Simulation summary

When a Fe substitutional on In in a-InGaZnO4 (site-to-site average) is calculated with HSE06 hybrid DFT (remark: this method missed its lab check; a learned potential made the glass), the ε_vert(+1→0) − E_VBM is 2.05 eV, the energy separation from the vertical +1 → 0 level up to the conduction band edge is 0.64 eV, the ε_vert(-1→0) − E_VBM is 1.92 eV and the energy separation from the vertical -1 → 0 level up to the conduction band edge is 0.77 eV.